a-HfO2 surface prepared with 6.7 OH per nm² and then dosed to an uptake of 6.7 HCl per nm², 1.20 nm² cell / r2SCAN+rVV10 (remark: a rebuilt layer, which a real surface needn't reach; from a provisional projection; one patch of a glass that a learned potential made) / mean ICOHP of the intact back bonds to Hf before the modification (surface O bonded to 1 H of the added atoms) -4.21 eV / mean ICOHP of the intact back bonds to Hf after the modification (surface O bonded to 1 H of the added atoms) -2.93 eV